Computed values

## Si$_{0.74}$Mg$_{0.26}$O$_{0.888}$N$_{0.568}$ glass
r²SCAN with HSE06's shift results
remark: a learned potential made the glass
calculated E$_g$ (Tauc): 5.24 eV
refractive index at 633 nm: 1.726

## Ge$_{20}$Te$_{45}$Se$_{35}$ glass
r²SCAN with HSE06's shift results
remark: a learned potential made the glass; this method failed a lab check: Tauc gap, between like materials
calculated E$_g$ (Tauc): 0.963 eV

## amorphous Si38Al37Y25 oxynitride with 50% N
r²SCAN with HSE06's shift results
remark: a learned potential made the glass
calculated E$_g$ (Tauc): 4.41 eV
refractive index at 633 nm: 1.966

## Si$_{0.45}$Y$_{0.35}$B$_{0.2}$O$_{0.69}$N$_{0.69}$ glass
r²SCAN with HSE06's shift results
remark: a learned potential made the glass
calculated E$_g$ (Tauc): 4.21 eV
refractive index at 633 nm: 1.981

## 52.7Al$_2$O$_3$–47.3ZnO glass (mol%)
r²SCAN with HSE06's shift results
remark: a learned potential made the glass
calculated E$_g$ (Tauc): 4.18 eV
refractive index at 633 nm: 1.744

## 97.4HfO$_2$–2.6Al$_2$O$_3$ glass (mol%)
r²SCAN with HSE06's shift results
remark: a learned potential made the glass
calculated E$_g$ (Tauc): 5.55 eV
refractive index at 633 nm: 2.076

## 70.9Nb$_2$O$_5$–29.1ZrO$_2$ glass (mol%)
r²SCAN with HSE06's shift results
remark: a learned potential made the glass
calculated E$_g$ (Tauc): 4.29 eV

## 17.6In$_2$O$_3$–35.3SiO$_2$–23.5WO$_3$–23.5ZnO glass (mol%)
r²SCAN with HSE06's shift results
remark: a learned potential made the glass
calculated E$_g$ (Tauc): 4.12 eV
refractive index at 633 nm: 1.848